Computed values

Calculations on Sr2Ir (#225) with r2SCAN meta-GGA yield a ħΩ_p of 3.4 eV, a Fermi velocity vF (rms) of 0.37 ×10⁶ m/s, a N(EF) for both spins of 1.04 per eV per atom, an EPC constant λ of 0.45, a transport EPC parameter of 0.42 and a phonon energy at 50% of the integrated transport EPC strength λtr of 7.3 meV.
With r2SCAN meta-GGA, we obtain for Ti2InC (#194) a ħΩ_p of 3.6 eV, a Fermi velocity vF (rms) of 0.52 ×10⁶ m/s, an ω_log of 31 meV, an Allen–Dynes root-mean-square phonon frequency ω2 of 40 meV, an Eliashberg function moment 2∫ω α²F(ω) dω of 220 meV² and an energy below which phonons contribute 50% of the EPC constant λ of 31 meV.
With r2SCAN meta-GGA, we obtain for Zr3CN2 (#164) a plasma frequency along the a axis of 7.2 eV and a c-axis plasma frequency of 7.0 eV.
Calculations on La2IrAu3Ge4 (#99) with r2SCAN meta-GGA yield a ħΩ_p of 4.4 eV, a Fermi velocity vF (rms) of 0.69 ×10⁶ m/s, a N(EF) for both spins of 0.32 per eV per atom, an EPC constant λ of 0.47, a transport EPC parameter of 0.47 and a phonon energy at 50% of the integrated transport EPC strength λtr of 8.6 meV.
Calculations on CaAuAl (#62) with PBEsol + spin-orbit coupling yield a ħΩ_p of 3.6 eV, a Fermi velocity vF (rms) of 0.51 ×10⁶ m/s, an ω_log of 13 meV, an Allen–Dynes root-mean-square phonon frequency ω2 of 20 meV, an Eliashberg function moment 2∫ω α²F(ω) dω of 110 meV² and an energy below which phonons contribute 50% of the EPC constant λ of 17 meV.
With r2SCAN meta-GGA, we obtain for TbPdTl (#189) a ħΩ_p of 3.6 eV, a Fermi velocity vF (rms) of 0.35 ×10⁶ m/s, an ω_log of 8.6 meV, an Allen–Dynes root-mean-square phonon frequency ω2 of 10 meV, an Eliashberg function moment 2∫ω α²F(ω) dω of 72 meV² and an energy below which phonons contribute 50% of the EPC constant λ of 9.3 meV.
Calculations on EuPdIn2 (#63) with DFT (PBEsol) yield a plasma frequency of the majority-spin carriers of 2.4 eV, a N(EF) for majority spin of 0.48 per eV per atom, an electron-phonon coupling strength in the majority-spin channel of 0.20, a transport e-ph coupling strength of majority-spin electrons of 0.22, an ωp for minority-spin electrons of 3.1 eV and a minority-spin DOS at EF of 0.19 per eV per atom.
Calculations on Nb2MoSn (#131) with PBEsol + spin-orbit coupling yield a ħΩ_p of 2.2 eV, a Fermi velocity vF (rms) of 0.27 ×10⁶ m/s, a N(EF) for both spins of 0.48 per eV per atom, an EPC constant λ of 0.43, a transport EPC parameter of 0.46 and a phonon energy at 50% of the integrated transport EPC strength λtr of 21 meV.
Calculations on V2GeC MAX phase with r2SCAN meta-GGA yield a plasma frequency along the a axis of 4.2 eV and a c-axis plasma frequency of 4.0 eV.
With r2SCAN meta-GGA, we obtain for Sc2AsS (R-3m) a ħΩ_p of 4.9 eV, a Fermi velocity vF (rms) of 0.69 ×10⁶ m/s, an ω_log of 23 meV, an Allen–Dynes root-mean-square phonon frequency ω2 of 26 meV, an Eliashberg function moment 2∫ω α²F(ω) dω of 210 meV² and an energy below which phonons contribute 50% of the EPC constant λ of 25 meV.
Calculations on Y2CoAl4Ge2 (I4/mmm) with r2SCAN meta-GGA yield a ħΩ_p of 3.0 eV, a Fermi velocity vF (rms) of 0.57 ×10⁶ m/s, an ω_log of 20 meV, an Allen–Dynes root-mean-square phonon frequency ω2 of 23 meV, an Eliashberg function moment 2∫ω α²F(ω) dω of 84 meV² and an energy below which phonons contribute 50% of the EPC constant λ of 20 meV.
Calculations on ZrTiAs (#139) with r2SCAN meta-GGA yield a ħΩ_p of 3.6 eV, a Fermi velocity vF (rms) of 0.45 ×10⁶ m/s, a N(EF) for both spins of 0.43 per eV per atom, an EPC constant λ of 0.21, a transport EPC parameter of 0.23 and a phonon energy at 50% of the integrated transport EPC strength λtr of 25 meV.
Calculations on SnNb3S6 (#182) with PBEsol + spin-orbit coupling yield a ħΩ_p of 2.3 eV, a Fermi velocity vF (rms) of 0.37 ×10⁶ m/s, an ω_log of 22 meV, an Allen–Dynes root-mean-square phonon frequency ω2 of 27 meV, an Eliashberg function moment 2∫ω α²F(ω) dω of 200 meV² and an energy below which phonons contribute 50% of the EPC constant λ of 22 meV.
With r2SCAN meta-GGA, we obtain for ScAu4 (#87) a plasma frequency along the a axis of 4.8 eV and a c-axis plasma frequency of 4.6 eV.
With r2SCAN meta-GGA, we obtain for DyCuPb (#186) a plasma frequency along the a axis of 2.3 eV and a c-axis plasma frequency of 1.4 eV.
Calculations on L10 TiGa (P4/mmm) with r2SCAN meta-GGA yield a plasma frequency along the a axis of 5.3 eV and a c-axis plasma frequency of 4.4 eV.
Calculations on NdNiSn (#62) with r2SCAN meta-GGA yield a ħΩ_p of 2.8 eV, a Fermi velocity vF (rms) of 0.29 ×10⁶ m/s, a N(EF) for both spins of 0.82 per eV per atom, an EPC constant λ of 0.53, a transport EPC parameter of 0.55 and a phonon energy at 50% of the integrated transport EPC strength λtr of 11 meV.
With PBEsol + spin-orbit coupling, we obtain for Sr2PdAuAs2 (#187) a plasma frequency along the a axis of 4.4 eV and a c-axis plasma frequency of 0.34 eV.
Calculations on LuNi4Cd (#216) with r2SCAN meta-GGA yield a ħΩ_p of 3.8 eV, a Fermi velocity vF (rms) of 0.34 ×10⁶ m/s, a N(EF) for both spins of 0.65 per eV per atom, an EPC constant λ of 0.14, a transport EPC parameter of 0.15 and a phonon energy at 50% of the integrated transport EPC strength λtr of 19 meV.
Calculations on BaAuAl2 (#63) with r2SCAN meta-GGA yield a plasma frequency along the a axis of 4.6 eV, an ωp (E ∥ b) of 3.1 eV and a c-axis plasma frequency of 4.3 eV.
Calculations on ZnAl (#166) with r2SCAN meta-GGA yield a plasma frequency along the a axis of 10 eV and a c-axis plasma frequency of 11 eV.
Calculations on Ba2BiSb2 (#71) with PBEsol + spin-orbit coupling yield a ħΩ_p of 3.3 eV, a Fermi velocity vF (rms) of 0.61 ×10⁶ m/s, a N(EF) for both spins of 0.41 per eV per atom, an EPC constant λ of 0.83, a transport EPC parameter of 0.96 and a phonon energy at 50% of the integrated transport EPC strength λtr of 7.1 meV.
With r2SCAN meta-GGA, we obtain for CoAl6Ge2 (#189) a plasma frequency along the a axis of 3.8 eV and a c-axis plasma frequency of 6.7 eV.
With PBEsol + spin-orbit coupling, we obtain for Ta3C2 (#166) a plasma frequency along the a axis of 4.3 eV and a c-axis plasma frequency of 6.2 eV.
Calculations on Pt5InSi (#123) with PBEsol + spin-orbit coupling yield a ħΩ_p of 3.8 eV, a Fermi velocity vF (rms) of 0.42 ×10⁶ m/s, an ω_log of 11 meV, an Allen–Dynes root-mean-square phonon frequency ω2 of 15 meV, an Eliashberg function moment 2∫ω α²F(ω) dω of 68 meV² and an energy below which phonons contribute 50% of the EPC constant λ of 10 meV.
With PBEsol + spin-orbit coupling, we obtain for NiCuAuZn (Pmmm) a ħΩ_p of 5.0 eV, a Fermi velocity vF (rms) of 0.71 ×10⁶ m/s, a N(EF) for both spins of 0.25 per eV per atom, an EPC constant λ of 0.13, a transport EPC parameter of 0.14 and a phonon energy at 50% of the integrated transport EPC strength λtr of 14 meV.
With r2SCAN meta-GGA, we obtain for TaW7 (#229) a ħΩ_p of 7.0 eV, a Fermi velocity vF (rms) of 0.94 ×10⁶ m/s, an ω_log of 19 meV, an Allen–Dynes root-mean-square phonon frequency ω2 of 20 meV, an Eliashberg function moment 2∫ω α²F(ω) dω of 83 meV² and an energy below which phonons contribute 50% of the EPC constant λ of 20 meV.
With PBEsol + spin-orbit coupling, we obtain for CaLa4Te5 (#139) a ħΩ_p of 4.0 eV, a Fermi velocity vF (rms) of 0.56 ×10⁶ m/s, a N(EF) for both spins of 0.61 per eV per atom, an EPC constant λ of 0.37, a transport EPC parameter of 0.43 and a phonon energy at 50% of the integrated transport EPC strength λtr of 9.8 meV.
Calculations on Sc3As2Te (#194) with r2SCAN meta-GGA yield a ħΩ_p of 2.9 eV, a Fermi velocity vF (rms) of 0.49 ×10⁶ m/s, a N(EF) for both spins of 0.29 per eV per atom, an EPC constant λ of 0.13, a transport EPC parameter of 0.16 and a phonon energy at 50% of the integrated transport EPC strength λtr of 26 meV.
With PBEsol + spin-orbit coupling, we obtain for WMo (#227) a ħΩ_p of 7.1 eV, a Fermi velocity vF (rms) of 0.81 ×10⁶ m/s, an ω_log of 21 meV, an Allen–Dynes root-mean-square phonon frequency ω2 of 23 meV, an Eliashberg function moment 2∫ω α²F(ω) dω of 170 meV² and an energy below which phonons contribute 50% of the EPC constant λ of 21 meV.
Calculations on Ir3Si (#140) with r2SCAN meta-GGA yield a ħΩ_p of 2.6 eV, a Fermi velocity vF (rms) of 0.22 ×10⁶ m/s, a N(EF) for both spins of 0.71 per eV per atom, an EPC constant λ of 0.51, a transport EPC parameter of 0.53 and a phonon energy at 50% of the integrated transport EPC strength λtr of 17 meV.
With r2SCAN meta-GGA, we obtain for Ca2Pt3Si (R-3m) a plasma frequency along the a axis of 4.0 eV and a c-axis plasma frequency of 6.5 eV.